At the optB86b-vdW level, Cl2 S3 Si2 (C2/m, no. 12) shows a magnetic moment per atom of 0.00 Bohr magnetons per atom.
According to HSE06, C37 Si35 (Pm, no. 6) has a heat of formation of -0.22 eV atom⁻¹.
According to r²SCAN+rVV10, Hg1 In1 Li1 S2 Se2 Zn1 (P1, no. 1) has an average volume per atom of 23.9 Å³/atom.
According to r²SCAN+rVV10, Ba3 C6 Sr1(211) surface (Pm, no. 6) has a specific surface energy of 0.77 J/m^2.
At the r2SCAN level, Ag1 As1 Cd1 S3(001) surface (P4$_{3}$22, no. 95) shows an IP of 5.08 eV.
According to r2SCAN, the (0001) surface of Tl3Sc5O12 (R-3) has a specific surface energy of 0.78 J/m^2.
According to r2SCAN, Hf2 O6 Zr1(131) surface (Pca2$_{1}$, no. 29) (remark: may be polar) has a specific surface energy of 1.60 J/m^2.
At the r2SCAN level, Au7 Ir3 Zr5 (Cm, no. 8) shows a shear modulus of 63 GPa and a tensile modulus of 168 GPa.
At the r2SCAN level, H1 N1 Th1 (P4/nmm, no. 129) shows a magnetic moment per atom of 0.00 Bohr magnetons per atom.
At the r2SCAN level, Ba1 Nb3 O6 (Immm, no. 71) (remark: the magnetic order is undecided) shows a largest local moment of 0.09 μB, a magnetization of 0.03 T and a magnitude of the spin polarization at the Fermi level of 32 %.
At the r²SCAN+rVV10 level, Sn2GeO6 (Pbcn) shows an average volume per atom of 10.9 Å³/atom.
According to r²SCAN+rVV10, BaCu2SiTe2Se2 (P3121) has a heat of formation of -0.73 eV atom⁻¹.